DFT results

r2SCAN+U shifted to the HSE06 gap gives BiCr2TaO8 (Cmmm) a calculated absorption edge offset above Eg of 0.31 eV, an energy at which direct absorption first reaches 10 per micrometre of 2.40 eV, a direct optical absorption coefficient α at λ = 589 nm of 2.9 per μm and an ideal PCE at 0.5 μm absorber thickness (direct transitions only) of 22.6 %. DFT-r2SCAN predicts that MgZrRh2 (Fm-3m) has a lightness in the CIE L*a*b* color space of 72, a colour parameter a* of -9, a colour coordinate b* of -1 and a metric chroma C*ab of 9. DFT-r2SCAN gives HfZrNi2Cu2In2 (P-4m2) a Hf 5d orbital occupancy per atom of 3.3, an occupied Hf 5d band center relative to the Fermi level of -2.56 eV, a Zr 4d orbital occupancy per atom of 3.3, an occupied Zr 4d band center relative to the Fermi level of -2.36 eV, a Ni 3d orbital occupancy per atom of 8.9 and an occupied Ni 3d band center relative to the Fermi level of -1.79 eV. DFT-r2SCAN gives Ce5Th3N8 (R-3m) a free-carrier plasma frequency of 3.61 eV, a root-mean-square Fermi velocity of 3.38 ×10⁵ m/s, a product of resistivity and mean free path of 18.7 ×10⁻¹⁶ Ω m², a smallest principal plasma frequency of 3.55 eV, a ħω_p (max) of 3.74 eV and a resistivity–mean free path product along the best axis of 17.7 ×10⁻¹⁶ Ω m².